First-principles data

rutile SnO2, clean (110) surface, ordered monolayer of the phosphonic acid C4H11O3P (R-PO(OH)2 → RPO3H* + H*, R = butyl, H* on a surface anion), 4.66 molecules per nm², 2 per cell by rev-vdW-DF2 (remark: sensitive to the slab's thickness; not every molecule is bonded to the surface; protons moved, so the layer isn't quite the equation's product) => total number of gauche linkages in the tails 0 per cell, avg. no. of bonds to substrate 1 per molecule, average adsorbate–substrate bond length d(O–Sn) 2.12 Å